First-principles data

DFT-r2SCAN run on a-InGaZnO4 (cooling rate 270 K/ps), Zn atom (bonded to 4 O; to 5 O without the defect; 3.14 Å from the defect) at interstitial H (charge -1; as H on metal; nearest metals Zn at 1.6 Å, Zn at 2.0 Å, In at 2.7 Å, Ga at 2.8 Å and Zn at 3.1 Å) (remark: such values missed their lab check; a learned potential made the glass; usually not the lowest form at this charge; includes a lasting rearrangement of the glass) finished: ⁶⁷Zn NQCC (C_Q) = -25.7 MHz, η (EFG) = 0.37